We ran DFT-HSE06 on a silicon vacancy near the interface of pseudomorphic silicon on Si0.75Ge0.25(001) (7.6 Å into Si0.75Ge0.25 from interface no. 1, site having 1 Ge and 3 Si atoms as bonding partners) (remark: one site in one model; this method missed its lab check) and found that its Fermi level position above the Si0.75Ge0.25 VBM where the stable charge state changes between -1 and -2 is 0.80 eV, its thermodynamic transition level (-1/-2), energy below the conduction band edge of Si0.75Ge0.25 is 0.20 eV, its thermodynamic transition level ε(-1/-2) relative to the Si valence band maximum is 0.97 eV and its CTL (-1/-2) depth below the Si CBM is 0.02 eV.
We ran HISS on P on Si's site near the interface of SiO2 on Si0.75Ge0.25(001) strained to Si (1.1 Å into the amorphous SiO2 from interface 1, at a site bonded to 4 O) (remark: one site in one model; a metastable level in HSE06; the same calculation in HSE06 missed its lab check) and found that its Fermi level position above the Si0.75Ge0.25 VBM where the stable charge state changes between 0 and -1 is 0.36 eV.
We ran HISS on a Ge vacancy near the interface of HfO2/SiO2 on Si0.75Ge0.25(001) strained to Si (1.7 Å into the Si0.75Ge0.25 from interface 4, the lower (001) face of Si0.75Ge0.25 against SiO2, at a site bonded to 4 Si) (remark: one site in one model; one charge is only metastable; includes a wider rearrangement of the stack; the defect moves or rebonds away from this site; the same calculation in HSE06 missed its lab check) and found that its Fermi level position above the Si0.75Ge0.25 VBM where the stable charge state changes between 0 and -1 is 1.56 eV.